We ran r²SCAN on monoclinic RuCoGeSi (100) (space group No. 4) (13.9 Å thin film) and found that its density of states within about 0.2 eV of the Fermi level is 0.366 states/eV per atom, its spin polarisation near the Fermi level is -12.35 % and its largest spin moment on one atom is 1.001 μB.
When trigonal Pd-Ni compound PdNi₂ (112̄0) (space group No. 164) (3.9 Å thin film) is calculated with GGA-PBEsol (remark: doubtful), the density of states within about 0.2 eV of the Fermi level is 1.787 states/eV per atom.